Relaxed structures from a DFT study of Al on Si's site at the Si core of the basal 90° Shockley partial in SiC (P63mc)

They can include metastable forms and reference structures, such as a clean host or a free molecule. Learned potentials proposed many of the starting structures, and made any amorphous part.

The defect in the dipole's cell (AlC448Si447, charge +1), relaxed in r2SCAN:
896
Lattice="19.5304 -20.1947 -1.4829 17.7455 20.1947 1.5496 0 0 12.3107" pbc="T T T"
C 7.01 -2.977 -0.084
Si 5.331 -2.253 -0.102
C 19.096 -17.97 -0.028
Si 20.897 -17.346 -0.031
C 20.979 -15.452 -0.008
C 15.686 -15.423 -0.004
Si 17.461 -14.8 -0.002
Si 22.773 -14.829 -0.003
C 17.497 -12.907 0.016
C 22.812 -12.923 0.022
Si 15.736 -12.272 0.019
Si 21.04 -12.288 0.021
Si 26.387 -12.32 0.045
C 10.428 -10.41 0.025
C 15.735 -10.394 0.035
C 21.051 -10.391 0.039
C 26.398 -10.401 0.05
Si 13.963 -9.775 0.035
Si 19.272 -9.76 0.04
Si 24.618 -9.753 0.047
C 8.647 -7.947 0.005
Si 10.42 -7.352 0.038
C 31.809 -5.323 0.026
Si 6.933 -4.85 -0.033
Si 28.19 -4.605 0.043
C 33.723 -2.81 -0.001
C 28.193 -2.642 0.024
Si 31.951 -2.158 -0.01
C 13.941 -7.897 0.051
C 19.251 -7.863 0.058
C 24.615 -7.835 0.06
C 29.972 -7.832 0.05
Si 15.696 -7.257 0.059
Si 21.023 -7.233 0.062
Si 26.399 -7.189 0.061
C 10.412 -5.505 0.061
C 15.646 -5.373 0.082
C 20.972 -5.338 0.08
C 26.388 -5.266 0.073
Si 12.139 -4.816 0.083
Si 17.393 -4.727 0.085
Si 22.741 -4.697 0.084
C 12.084 -2.932 0.13
C 17.281 -2.834 0.106
C 22.632 -2.799 0.108
Si 15.483 -2.218 0.119
Si 20.8 -2.191 0.106
Si 26.302 -2.119 0.109
C 15.26 -0.333 0.146
C 20.594 -0.304 0.123
Si 18.776 0.324 0.119
Si 24.075 0.412 0.146
Si 10.32 -2.406 0.156
C 26.122 -0.206 0.221
Si 13.429 0.279 0.194
C 9.897 -0.573 0.451
C 8.309 -0.557 1.101
C 4.434 -2.874 1.449
Si 7.889 -2.39 1.442
C 2.926 -0.318 1.416
Si 4.756 0.292 1.367
C 4.934 2.183 1.431
Si 6.776 2.766 1.438
Si 18.244 -17.331 1.516
C 23.654 -15.473 1.532
C 18.326 -15.44 1.533
Si 14.834 -14.771 1.538
Si 20.109 -14.812 1.535
Si 7.765 -7.346 1.538
C 7.778 -5.492 1.521
C 31.014 -2.786 1.546
Si 2.709 -2.213 1.453
Si 34.663 -2.188 1.533
Si 29.238 -2.082 1.545
C 29.706 -0.266 1.483
C 34.865 -0.291 1.499
Si 36.676 0.333 1.507
Si 31.441 0.372 1.498
C 31.582 2.27 1.524
Si 33.357 2.883 1.529
C 6.818 4.674 1.494
C 12.206 9.774 1.549
Si 10.429 10.431 1.542
Si 15.775 10.406 1.55
C 15.798 12.309 1.53
C 21.098 12.285 1.534
Si 17.583 12.932 1.528
Si 22.87 12.89 1.535
Si 12.241 12.967 1.527
C 17.641 14.825 1.507
C 22.907 14.766 1.512
Si 14.095 15.483 1.506
Si 19.432 15.453 1.502
C 19.549 17.35 1.472
Si 17.805 17.995 1.475
C 14.856 -12.89 1.555
C 20.149 -12.913 1.556
C 25.486 -12.948 1.576
Si 13.092 -12.264 1.557
Si 18.382 -12.282 1.558
Si 23.71 -12.298 1.567
C 13.088 -10.4 1.571
C 18.388 -10.393 1.576
C 23.724 -10.392 1.582
Si 11.313 -9.8 1.568
Si 16.613 -9.763 1.577
Si 21.942 -9.756 1.582
Si 27.291 -9.755 1.592
C 11.302 -7.941 1.577
C 16.589 -7.873 1.595
C 21.929 -7.85 1.598
C 27.296 -7.826 1.598
Si 13.054 -7.294 1.592
Si 18.352 -7.243 1.6
Si 23.709 -7.213 1.601
Si 29.082 -7.184 1.591
C 13.02 -5.422 1.618
C 18.298 -5.354 1.619
C 23.672 -5.309 1.617
C 29.098 -5.252 1.583
Si 9.541 -4.915 1.602
Si 14.753 -4.751 1.626
Si 20.056 -4.715 1.622
Si 25.454 -4.651 1.618
Si 30.933 -4.679 1.569
C 19.941 -2.821 1.641
C 25.378 -2.736 1.638
Si 18.129 -2.202 1.645
Si 23.513 -2.167 1.642
C 10.51 2.085 1.647
C 15.943 2.202 1.644
C 21.262 2.231 1.63
C 26.435 2.403 1.644
Si 12.304 2.768 1.644
Si 17.703 2.838 1.631
Si 22.993 2.886 1.638
Si 28.169 3.055 1.558
C 12.237 4.671 1.601
C 17.617 4.726 1.604
C 22.927 4.764 1.601
C 28.174 4.894 1.563
Si 8.625 5.284 1.56
Si 14.02 5.33 1.599
Si 19.379 5.367 1.6
Si 24.667 5.436 1.592
Si 29.948 5.464 1.554
C 8.635 7.216 1.554
C 13.992 7.238 1.576
C 19.34 7.259 1.579
C 24.645 7.303 1.574
C 29.954 7.329 1.566
Si 12.203 7.86 1.568
Si 17.558 7.88 1.575
Si 22.869 7.899 1.575
Si 28.179 7.93 1.568
C 17.55 9.771 1.555
C 22.856 9.769 1.561
Si 21.088 10.399 1.554
Si 26.396 10.386 1.566
C 9.557 -3.085 1.666
C 14.653 -2.858 1.656
Si 12.868 -2.259 1.678
C 17.929 -0.317 1.657
C 23.295 -0.278 1.673
Si 16.11 0.309 1.675
Si 21.445 0.344 1.652
C 12.579 -0.377 1.76
Si 10.705 0.186 1.89
Si 26.693 0.579 1.901
Si 7.49 0.207 2.748
C 5.616 -0.359 2.878
Si 28.876 0.556 2.878
Si 20.899 -17.346 3.048
Si 6.933 -4.85 3.045
C 7.009 -2.977 2.994
Si 5.33 -2.252 2.975
C 32.269 -0.271 3.028
Si 2.068 0.321 2.964
C 7.683 2.104 2.968
C 2.236 2.212 2.986
Si 4.052 2.825 2.979
Si 5.928 5.33 3.034
C 14.973 14.839 3.047
C 20.286 14.809 3.046
Si 22.068 15.424 3.042
Si 16.776 15.465 3.043
C 16.889 17.363 3.019
C 19.1 -17.97 3.053
C 20.981 -15.451 3.071
C 15.688 -15.423 3.072
Si 17.462 -14.8 3.075
Si 22.774 -14.829 3.075
C 17.498 -12.907 3.094
C 22.812 -12.923 3.1
Si 15.736 -12.272 3.096
Si 21.04 -12.287 3.099
Si 26.387 -12.319 3.122
C 10.428 -10.408 3.104
C 15.735 -10.394 3.113
C 21.051 -10.391 3.116
C 26.398 -10.401 3.127
Si 13.963 -9.774 3.113
Si 19.272 -9.76 3.118
Si 24.618 -9.753 3.124
C 8.647 -7.947 3.083
C 13.941 -7.897 3.13
C 19.251 -7.862 3.136
C 24.615 -7.833 3.137
C 29.974 -7.833 3.13
Si 10.42 -7.352 3.116
Si 15.697 -7.257 3.137
Si 21.023 -7.232 3.139
Si 26.399 -7.186 3.138
C 10.412 -5.505 3.139
C 26.385 -5.26 3.149
C 31.815 -5.327 3.112
Si 28.184 -4.59 3.118
C 33.74 -2.818 3.082
C 28.177 -2.617 3.093
Si 31.978 -2.159 3.073
Si 34.05 0.348 3.05
C 34.205 2.239 3.063
C 29.015 2.407 3.068
Si 9.544 2.691 3.138
Si 30.773 2.953 3.068
C 9.527 4.624 3.117
C 14.937 4.709 3.144
C 20.279 4.738 3.141
C 25.545 4.841 3.135
C 30.813 4.824 3.085
Si 11.32 5.294 3.131
Si 16.71 5.353 3.139
Si 22.03 5.387 3.138
Si 27.298 5.486 3.104
C 11.31 7.217 3.109
C 16.672 7.251 3.117
C 21.997 7.27 3.117
C 27.292 7.34 3.107
Si 9.53 7.86 3.093
Si 14.884 7.871 3.112
Si 20.219 7.886 3.114
Si 25.518 7.922 3.113
C 9.536 9.784 3.082
C 14.882 9.771 3.092
C 20.207 9.769 3.096
C 25.509 9.779 3.105
Si 13.104 10.412 3.086
Si 18.437 10.405 3.091
Si 23.736 10.392 3.097
C 13.125 12.325 3.069
C 18.456 12.3 3.07
C 23.738 12.263 3.079
Si 14.918 12.942 3.066
Si 20.232 12.92 3.068
C 15.646 -5.373 3.16
C 20.973 -5.337 3.156
Si 12.139 -4.816 3.161
Si 17.393 -4.727 3.162
Si 22.742 -4.695 3.16
C 12.084 -2.932 3.208
C 17.281 -2.834 3.183
C 22.636 -2.795 3.176
Si 10.32 -2.406 3.233
Si 15.483 -2.218 3.196
Si 20.803 -2.189 3.178
Si 26.245 -2.085 3.195
C 15.26 -0.333 3.222
C 20.604 -0.303 3.187
Si 18.781 0.324 3.189
C 13.248 2.17 3.195
C 18.612 2.215 3.171
C 23.872 2.263 3.178
Si 15.021 2.818 3.178
Si 20.36 2.853 3.167
Si 25.568 2.986 3.176
C 25.866 -0.223 3.345
Si 13.429 0.279 3.271
Si 24.073 0.375 3.251
C 9.897 -0.573 3.529
C 8.309 -0.557 4.178
C 29.627 -0.192 4.44
Si 4.755 0.293 4.446
C 4.433 -2.874 4.527
Si 7.889 -2.39 4.519
Si 2.709 -2.213 4.532
C 2.924 -0.318 4.495
Si 31.421 0.385 4.537
C 4.934 2.183 4.51
Si 6.775 2.766 4.516
C 19.55 17.35 4.55
C 17.998 19.892 4.529
Si 18.242 -17.332 4.594
C 23.653 -15.473 4.61
C 18.325 -15.441 4.611
Si 14.832 -14.773 4.613
Si 20.108 -14.812 4.613
C 14.855 -12.891 4.632
C 20.149 -12.913 4.634
Si 13.091 -12.266 4.633
Si 18.382 -12.282 4.636
Si 23.71 -12.298 4.644
C 13.087 -10.401 4.648
Si 11.313 -9.8 4.646
Si 7.765 -7.346 4.616
C 7.778 -5.492 4.599
Si 30.925 -4.667 4.645
C 30.999 -2.763 4.619
Si 34.671 -2.188 4.614
Si 29.212 -2.055 4.595
C 34.886 -0.293 4.591
Si 36.685 0.333 4.592
C 31.588 2.275 4.596
Si 33.362 2.884 4.604
Si 28.168 3.032 4.618
C 6.818 4.674 4.572
C 28.177 4.878 4.628
Si 8.625 5.284 4.638
Si 29.948 5.46 4.626
C 8.635 7.216 4.631
C 29.952 7.326 4.642
Si 12.204 7.86 4.645
Si 28.18 7.932 4.646
C 12.207 9.774 4.627
C 17.55 9.771 4.633
C 22.855 9.77 4.638
Si 10.43 10.431 4.621
Si 15.775 10.406 4.628
Si 21.087 10.4 4.632
Si 26.396 10.387 4.643
C 15.798 12.309 4.608
C 21.098 12.286 4.612
Si 17.583 12.932 4.606
Si 22.869 12.891 4.613
Si 12.243 12.966 4.609
C 17.641 14.824 4.585
C 22.906 14.766 4.589
Si 14.101 15.479 4.586
Si 19.432 15.453 4.58
Si 17.807 17.995 4.553
C 25.486 -12.948 4.654
C 18.387 -10.393 4.653
C 23.724 -10.392 4.659
Si 16.613 -9.763 4.655
Si 21.941 -9.757 4.659
Si 27.291 -9.754 4.669
C 11.302 -7.94 4.655
C 16.589 -7.873 4.673
C 21.928 -7.852 4.675
C 27.296 -7.824 4.674
Si 13.054 -7.294 4.67
Si 18.352 -7.242 4.677
Si 23.706 -7.214 4.678
Si 29.081 -7.181 4.667
C 13.02 -5.421 4.696
C 18.298 -5.354 4.697
C 23.667 -5.312 4.694
C 29.094 -5.244 4.657
Si 9.541 -4.915 4.679
Si 14.753 -4.75 4.703
Si 20.056 -4.714 4.699
Si 25.446 -4.653 4.696
C 9.557 -3.085 4.744
C 14.654 -2.858 4.734
C 19.942 -2.819 4.715
C 25.356 -2.749 4.723
Si 18.13 -2.201 4.721
Si 23.493 -2.16 4.724
C 17.931 -0.315 4.731
Si 16.111 0.31 4.75
Si 21.424 0.34 4.737
C 10.511 2.085 4.725
C 15.942 2.202 4.721
C 21.25 2.23 4.71
C 26.431 2.393 4.708
Si 12.305 2.768 4.722
Si 17.703 2.838 4.708
Si 22.983 2.882 4.709
C 12.238 4.671 4.679
C 17.617 4.726 4.682
C 22.921 4.764 4.68
Si 14.021 5.33 4.677
Si 19.379 5.367 4.677
Si 24.659 5.443 4.669
C 13.992 7.237 4.654
C 19.34 7.258 4.656
C 24.641 7.309 4.654
Si 17.558 7.88 4.652
Si 22.867 7.901 4.654
Si 12.868 -2.259 4.756
C 12.58 -0.377 4.837
C 23.226 -0.279 4.762
Si 26.631 0.548 4.94
Si 10.705 0.186 4.968
Si 7.49 0.207 5.826
Si 28.83 0.554 5.917
C 5.616 -0.359 5.956
Si 2.068 0.321 6.046
C 7.683 2.104 6.045
C 19.093 -17.97 6.132
Si 20.895 -17.346 6.127
C 20.979 -15.452 6.149
C 15.684 -15.424 6.149
Si 6.933 -4.85 6.123
C 7.009 -2.977 6.071
Si 5.33 -2.252 6.053
Si 31.966 -2.155 6.146
C 32.236 -0.266 6.088
Si 34.033 0.349 6.12
C 2.235 2.212 6.066
C 34.202 2.239 6.141
C 29.006 2.401 6.135
Si 4.052 2.825 6.057
Si 30.767 2.949 6.137
Si 5.928 5.33 6.112
C 13.127 12.323 6.15
C 18.455 12.3 6.148
Si 14.92 12.941 6.146
Si 20.232 12.92 6.146
C 14.975 14.838 6.128
C 20.286 14.809 6.124
Si 22.068 15.424 6.12
Si 16.778 15.464 6.122
C 16.894 17.361 6.099
Si 17.459 -14.801 6.153
Si 22.773 -14.829 6.153
C 17.496 -12.908 6.172
C 22.812 -12.923 6.178
Si 15.735 -12.274 6.174
Si 21.039 -12.288 6.177
Si 26.387 -12.319 6.2
C 10.428 -10.411 6.181
C 15.735 -10.395 6.19
C 21.05 -10.392 6.194
C 26.397 -10.4 6.205
Si 13.963 -9.775 6.191
Si 19.271 -9.761 6.196
Si 24.618 -9.753 6.202
C 8.647 -7.948 6.161
C 13.941 -7.897 6.207
C 19.25 -7.863 6.213
C 24.614 -7.834 6.215
C 29.973 -7.832 6.206
Si 10.42 -7.352 6.193
Si 15.697 -7.257 6.215
Si 21.021 -7.233 6.217
Si 26.398 -7.187 6.215
C 10.412 -5.505 6.217
C 15.646 -5.373 6.238
C 20.969 -5.339 6.234
C 26.383 -5.263 6.226
C 31.811 -5.321 6.187
Si 12.139 -4.816 6.239
Si 17.394 -4.727 6.24
Si 22.737 -4.698 6.237
Si 28.178 -4.587 6.19
C 33.732 -2.814 6.157
C 28.165 -2.608 6.159
Si 9.544 2.691 6.216
Si 20.354 2.854 6.244
Si 25.561 2.984 6.233
C 9.527 4.624 6.195
C 14.937 4.709 6.222
C 20.276 4.739 6.22
C 25.542 4.841 6.207
C 30.81 4.82 6.159
Si 11.32 5.294 6.208
Si 16.71 5.353 6.217
Si 22.027 5.388 6.214
Si 27.298 5.478 6.173
C 11.31 7.217 6.186
C 16.672 7.251 6.194
C 21.995 7.271 6.195
C 27.293 7.334 6.181
Si 9.529 7.86 6.171
Si 14.885 7.871 6.19
Si 20.218 7.887 6.192
Si 25.518 7.921 6.189
C 9.536 9.783 6.16
C 14.882 9.77 6.17
C 20.206 9.769 6.174
C 25.51 9.779 6.183
Si 13.105 10.412 6.164
Si 18.436 10.405 6.169
Si 23.736 10.391 6.175
C 23.738 12.263 6.156
C 12.085 -2.932 6.285
C 17.283 -2.833 6.261
C 22.623 -2.801 6.258
Si 10.32 -2.406 6.311
Si 15.484 -2.218 6.274
Si 20.794 -2.188 6.258
Si 26.225 -2.086 6.265
C 15.262 -0.333 6.3
C 20.579 -0.303 6.271
Si 13.43 0.279 6.349
Si 18.771 0.324 6.27
Si 24.037 0.372 6.314
C 13.248 2.17 6.273
C 18.607 2.215 6.251
C 23.863 2.262 6.251
Si 15.021 2.817 6.256
C 25.822 -0.228 6.411
C 9.897 -0.573 6.606
C 8.309 -0.557 7.256
C 29.614 -0.204 7.474
Si 4.756 0.292 7.524
C 4.434 -2.874 7.605
Si 7.889 -2.39 7.597
Si 2.71 -2.213 7.61
C 2.927 -0.318 7.573
Si 31.396 0.386 7.6
C 4.934 2.183 7.587
Si 6.776 2.766 7.594
C 6.818 4.674 7.649
C 19.55 17.35 7.629
Si 17.806 17.995 7.633
C 17.998 19.892 7.615
Si 18.234 -17.333 7.673
C 23.653 -15.473 7.688
C 18.32 -15.442 7.689
Si 14.829 -14.774 7.691
Si 20.106 -14.813 7.691
C 14.854 -12.893 7.709
C 20.148 -12.914 7.712
C 25.486 -12.948 7.731
Si 13.09 -12.268 7.711
Si 18.381 -12.283 7.714
Si 23.71 -12.299 7.722
C 13.087 -10.403 7.726
C 18.387 -10.394 7.731
C 23.723 -10.392 7.737
Si 11.313 -9.801 7.723
Si 16.613 -9.763 7.733
Si 21.941 -9.758 7.737
Si 27.29 -9.755 7.747
C 11.302 -7.941 7.733
Si 7.766 -7.346 7.693
Si 13.054 -7.294 7.748
Si 29.079 -7.182 7.742
C 7.778 -5.492 7.676
C 29.09 -5.247 7.729
Si 30.921 -4.668 7.721
C 30.989 -2.765 7.694
Si 34.659 -2.187 7.693
Si 29.202 -2.063 7.66
C 34.853 -0.291 7.673
Si 36.67 0.334 7.672
C 31.579 2.274 7.669
Si 33.354 2.883 7.679
Si 28.162 3.035 7.682
C 28.175 4.877 7.701
Si 8.625 5.284 7.715
Si 24.66 5.44 7.744
Si 29.947 5.458 7.7
C 8.635 7.216 7.709
C 13.992 7.237 7.731
C 19.34 7.259 7.734
C 24.642 7.306 7.732
C 29.952 7.324 7.719
Si 12.204 7.86 7.723
Si 17.558 7.88 7.731
Si 22.867 7.9 7.731
Si 28.179 7.929 7.721
C 12.206 9.774 7.705
C 17.55 9.771 7.711
C 22.855 9.77 7.716
Si 10.429 10.431 7.698
Si 15.775 10.406 7.706
Si 21.087 10.4 7.71
Si 26.396 10.386 7.721
C 15.799 12.309 7.688
C 21.098 12.285 7.689
Si 17.583 12.932 7.684
Si 22.87 12.89 7.69
Si 12.242 12.969 7.685
C 17.642 14.825 7.665
C 22.906 14.766 7.667
Si 14.098 15.481 7.663
Si 19.433 15.453 7.659
C 16.589 -7.873 7.751
C 21.927 -7.853 7.753
C 27.294 -7.825 7.752
Si 18.352 -7.242 7.755
Si 23.704 -7.216 7.756
C 13.02 -5.421 7.773
C 18.297 -5.354 7.775
C 23.663 -5.314 7.772
Si 9.541 -4.915 7.757
Si 14.753 -4.75 7.781
Si 20.055 -4.715 7.778
Si 25.442 -4.66 7.771
C 9.557 -3.085 7.821
C 14.655 -2.858 7.811
C 19.941 -2.819 7.798
C 25.345 -2.757 7.797
Si 12.869 -2.259 7.833
Si 18.129 -2.201 7.802
Si 23.483 -2.165 7.8
C 17.928 -0.315 7.815
C 23.204 -0.283 7.836
Si 16.11 0.309 7.831
Si 21.408 0.341 7.813
C 10.511 2.085 7.802
C 15.941 2.202 7.8
C 21.248 2.231 7.788
C 26.422 2.401 7.767
Si 12.305 2.768 7.8
Si 17.702 2.838 7.787
Si 22.98 2.886 7.779
C 12.238 4.67 7.757
C 17.616 4.726 7.761
C 22.92 4.765 7.757
Si 14.021 5.33 7.755
Si 19.378 5.367 7.755
C 12.581 -0.377 7.915
Si 10.706 0.186 8.045
Si 26.607 0.555 7.953
Si 7.491 0.207 8.903
Si 28.786 0.551 8.927
C 5.617 -0.36 9.033
C 7.01 -2.977 9.149
Si 5.331 -2.253 9.131
Si 2.067 0.321 9.121
C 7.684 2.104 9.123
C 2.235 2.212 9.143
Si 4.052 2.825 9.135
C 19.093 -17.971 9.207
Si 20.895 -17.346 9.203
C 20.978 -15.453 9.226
C 15.678 -15.425 9.228
Si 17.457 -14.802 9.231
Si 22.773 -14.829 9.231
C 17.495 -12.908 9.249
C 8.647 -7.948 9.238
Si 6.933 -4.85 9.2
C 33.716 -2.807 9.236
C 28.148 -2.632 9.226
Si 31.942 -2.156 9.227
C 32.166 -0.26 9.183
Si 34.003 0.353 9.209
C 34.185 2.239 9.222
C 28.997 2.389 9.199
Si 30.756 2.948 9.206
C 30.805 4.817 9.235
Si 5.928 5.329 9.189
Si 27.302 5.474 9.25
Si 9.529 7.86 9.248
C 9.536 9.784 9.237
C 14.882 9.771 9.248
Si 13.104 10.413 9.242
Si 18.437 10.405 9.247
C 13.125 12.327 9.227
C 18.456 12.3 9.226
C 23.738 12.262 9.234
Si 14.918 12.943 9.223
Si 20.233 12.92 9.224
C 14.971 14.841 9.206
C 20.287 14.809 9.202
Si 22.068 15.424 9.197
Si 16.775 15.466 9.2
C 16.886 17.365 9.178
C 22.812 -12.923 9.255
Si 15.734 -12.274 9.251
Si 21.039 -12.288 9.255
Si 26.387 -12.32 9.277
C 10.428 -10.411 9.258
C 15.735 -10.395 9.268
C 21.051 -10.392 9.272
C 26.397 -10.401 9.282
Si 13.963 -9.775 9.268
Si 19.271 -9.76 9.274
Si 24.617 -9.754 9.28
C 13.941 -7.898 9.285
C 19.251 -7.863 9.291
C 24.613 -7.836 9.292
C 29.972 -7.832 9.283
Si 10.42 -7.353 9.271
Si 15.697 -7.257 9.292
Si 21.022 -7.233 9.295
Si 26.396 -7.19 9.294
C 10.412 -5.505 9.294
C 15.646 -5.373 9.315
C 20.971 -5.338 9.313
C 26.378 -5.268 9.303
C 31.806 -5.317 9.265
Si 12.139 -4.816 9.316
Si 17.393 -4.727 9.318
Si 22.74 -4.697 9.318
Si 28.172 -4.6 9.262
C 17.282 -2.834 9.34
C 22.63 -2.797 9.345
Si 20.797 -2.189 9.34
Si 26.224 -2.115 9.329
C 18.61 2.215 9.331
C 23.867 2.266 9.325
Si 9.544 2.691 9.293
Si 15.021 2.818 9.334
Si 20.357 2.855 9.323
Si 25.565 2.987 9.289
C 9.527 4.624 9.272
C 14.937 4.709 9.3
C 20.278 4.739 9.299
C 25.546 4.836 9.286
Si 11.32 5.294 9.286
Si 16.709 5.353 9.295
Si 22.029 5.388 9.292
C 11.31 7.217 9.264
C 16.672 7.251 9.272
C 21.996 7.27 9.273
C 27.294 7.331 9.259
Si 14.884 7.871 9.267
Si 20.218 7.887 9.27
Si 25.52 7.919 9.267
C 20.207 9.769 9.252
C 25.51 9.777 9.261
Si 23.736 10.39 9.253
C 12.085 -2.932 9.363
Si 10.32 -2.406 9.388
Si 15.483 -2.218 9.352
C 15.26 -0.333 9.379
C 20.588 -0.303 9.359
C 25.803 -0.243 9.433
Si 13.43 0.279 9.427
Si 18.773 0.324 9.353
Si 24.006 0.379 9.369
C 13.248 2.17 9.351
C 9.897 -0.573 9.684
C 8.309 -0.557 10.333
C 29.364 -0.216 10.544
C 2.926 -0.318 10.649
Si 4.756 0.292 10.601
Si 18.237 -17.333 10.748
C 4.434 -2.874 10.682
Si 7.889 -2.39 10.674
Si 2.709 -2.213 10.687
Si 29.155 -2.085 10.74
C 34.86 -0.291 10.738
Si 36.673 0.333 10.743
Si 31.338 0.415 10.702
C 4.935 2.183 10.664
Si 6.776 2.766 10.671
C 6.818 4.674 10.727
C 17.641 14.825 10.742
C 22.907 14.766 10.745
Si 14.092 15.485 10.74
Si 19.432 15.453 10.736
C 19.549 17.35 10.706
Si 17.805 17.996 10.71
C 17.997 19.891 10.688
C 23.653 -15.473 10.765
C 18.322 -15.442 10.766
Si 14.83 -14.772 10.772
Si 20.106 -14.813 10.768
C 14.855 -12.891 10.788
C 20.148 -12.914 10.789
C 25.486 -12.948 10.809
Si 13.091 -12.267 10.789
Si 18.381 -12.283 10.791
Si 23.71 -12.299 10.8
C 13.087 -10.402 10.803
C 18.387 -10.394 10.809
C 23.724 -10.392 10.815
Si 11.313 -9.801 10.8
Si 16.613 -9.763 10.81
Si 21.941 -9.757 10.815
Si 27.29 -9.755 10.825
C 11.302 -7.941 10.81
C 16.589 -7.873 10.828
C 21.928 -7.851 10.831
C 27.294 -7.826 10.829
Si 7.766 -7.346 10.771
Si 13.054 -7.294 10.825
Si 18.352 -7.243 10.833
Si 23.707 -7.215 10.834
Si 29.079 -7.184 10.82
C 7.778 -5.492 10.754
C 29.088 -5.249 10.807
Si 9.541 -4.915 10.835
Si 30.914 -4.664 10.799
C 30.968 -2.749 10.772
Si 34.659 -2.186 10.767
C 31.55 2.285 10.756
C 26.441 2.369 10.839
Si 33.344 2.884 10.762
Si 28.188 3.013 10.772
C 12.237 4.67 10.834
C 17.617 4.726 10.838
C 22.925 4.766 10.835
C 28.172 4.862 10.777
Si 8.625 5.284 10.793
Si 14.02 5.33 10.833
Si 19.379 5.368 10.833
Si 24.665 5.438 10.824
Si 29.946 5.452 10.782
C 8.635 7.216 10.787
C 13.992 7.238 10.809
C 19.34 7.259 10.812
C 24.644 7.303 10.81
C 29.951 7.32 10.797
Si 12.203 7.86 10.801
Si 17.558 7.88 10.808
Si 22.869 7.899 10.809
Si 28.18 7.928 10.799
C 12.206 9.774 10.783
C 17.55 9.771 10.789
C 22.856 9.769 10.794
Si 10.429 10.431 10.775
Si 15.775 10.406 10.783
Si 21.088 10.399 10.788
Si 26.397 10.386 10.798
C 15.798 12.309 10.764
C 21.099 12.285 10.767
Si 17.583 12.932 10.762
Si 22.87 12.89 10.768
Si 12.24 12.97 10.763
C 13.02 -5.422 10.851
C 18.297 -5.354 10.853
C 23.669 -5.311 10.851
Si 14.753 -4.751 10.859
Si 20.055 -4.715 10.856
Si 25.451 -4.658 10.855
C 9.557 -3.085 10.899
C 14.654 -2.858 10.889
C 19.94 -2.82 10.877
C 25.371 -2.744 10.889
Si 12.868 -2.259 10.911
Si 18.128 -2.202 10.88
Si 23.501 -2.166 10.887
C 17.928 -0.316 10.894
C 23.252 -0.276 10.929
Si 16.11 0.309 10.909
Si 21.425 0.343 10.901
Si 26.449 0.562 10.916
C 10.511 2.085 10.88
C 15.942 2.202 10.878
C 21.258 2.231 10.867
Si 12.304 2.768 10.877
Si 17.703 2.838 10.866
Si 22.987 2.891 10.858
C 12.58 -0.377 10.993
Si 10.705 0.186 11.123
Si 7.491 0.207 11.981
C 5.617 -0.36 12.111
C 32.193 -0.263 12.232
Si 2.068 0.321 12.197
C 7.684 2.104 12.201
C 2.235 2.212 12.219
Si 4.052 2.825 12.212
Si 34.016 0.352 12.267
Al 28.942 0.54 12.262
C 34.19 2.239 12.293
C 28.974 2.449 12.324
Si 30.747 2.955 12.314
C 9.527 4.624 12.35
C 30.807 4.824 12.322
Si 5.928 5.329 12.267
Si 27.308 5.475 12.331
C 11.31 7.217 12.342
C 16.672 7.251 12.35
C 27.296 7.331 12.336
Si 9.53 7.86 12.326
Si 14.884 7.871 12.345
Si 20.219 7.886 12.348
Si 25.521 7.92 12.344
C 9.536 9.783 12.314
C 14.882 9.771 12.325
C 20.207 9.769 12.329
C 25.511 9.777 12.338
Si 13.104 10.412 12.319
Si 18.437 10.405 12.324
Si 23.737 10.39 12.33
C 13.125 12.325 12.302
C 18.456 12.3 12.304
C 23.738 12.262 12.312
Si 14.918 12.943 12.299
Si 20.233 12.92 12.302
C 14.971 14.842 12.281
C 20.287 14.809 12.279
Si 22.068 15.424 12.275
Si 16.775 15.465 12.276
C 16.885 17.364 12.253
C 13.248 2.17 12.429
C 18.613 2.215 12.407
C 23.885 2.275 12.404
Si 9.544 2.691 12.371
Si 15.021 2.818 12.411
Si 20.36 2.855 12.401
Si 25.588 2.978 12.412
C 14.937 4.709 12.377
C 20.279 4.739 12.376
C 25.556 4.829 12.36
Si 11.32 5.294 12.364
Si 16.709 5.354 12.372
Si 22.031 5.387 12.371
C 21.997 7.27 12.351
C 17.998 19.891 13.761
